Calculations on Cd2HgS2Se(100) (Cmc21, orthorhombic) (6.3 Å film) with Stillinger-Weber (force field) yield a surface energy σ of 0.9 J/m2.
With HSE06+D3, we obtain for Te2As2S (R-3m, rhombohedral) a calculated E_g of 1.0 eV.
Calculations on a Mg_{Nb} center in intermetallic NbRu2Al (Fm-3m, cubic) (1 in 8) with SCAN yield a near-Fermi-level density of states (DOS, window half-width ≈ 0.4 eV) of 0.418 states/eV per atom.
Calculations on MgSeO4 (I-4, tetragonal) with DFT (r2SCAN) yield a volume of 19 A^3/atom.
With DFT-PBEsol, we obtain for a Br_{I} center (next to 2 In, 3 Rb and 1 Tl) in rubidium thallium indium iodide (Rb2TlInI4) (P2/m, monoclinic) (1 in 16) a ΔE_sub of -0.3 eV.
Calculations on a Mn_{Tl} center in sodium thallium oxide (NaTlO) (Pmmn, orthorhombic) (1 in 8) with hybrid DFT (HSE06) (remark: doubtful: the moment doesn't fit the electron count, so bands are partly filled on this k-mesh) yield a calculated widest band gap in the vicinity of the Fermi level of 0.296 eV, a calculated electronic gap between occupied and empty levels of 0.000 eV, a total magnetization of the cell of 4.75 Bohr magnetons and a maximum local spin moment of 4.390 Bohr magnetons.
Calculations on a neutral Al vacancy in Al2S3 (I41md) (40-atom cell, S-rich) with PET-OMat-S (machine-learned potential) yield an E_f of 1.8 eV.
With DFT (r2SCAN), we obtain for a Ti_{Zr} center (13-fold site) in intermetallic Zr5Ru (C2/m, monoclinic) (1 in 30) a ΔE_sub of 0.2 eV.
Calculations on KPtF6 (R-3) with DFT (r2SCAN) yield a formation enthalpy of -1.9 eV per atom.
With DFT (r2SCAN), we obtain for LaRuNAs(100) (P4/nmm, tetragonal) (8.1 Å film) a ⟨d_NN⟩ of 2.138 angstrom, a slab thickness d between the centres of the outermost atoms of 6.388 angstrom and a minimum interatomic distance of 1.909 angstrom.
With DFT (r2SCAN), we obtain for intermetallic LiZrRhPb (F-43m, cubic) an a-axis length of 6.524 angstrom, a density ρ of 9.765 g/cm3, a ⟨d_NN⟩ of 2.825 angstrom and a minimum interatomic distance of 2.825 angstrom.
With DFT (r2SCAN), we obtain for a neutral V_{La} center in lanthanum platinum germanide (LaPtGe2) (P21/m, monoclinic) (32-atom cell) a near-Fermi-level density of states (DOS, window half-width ≈ 0.4 eV) of 0.409 states/eV per atom.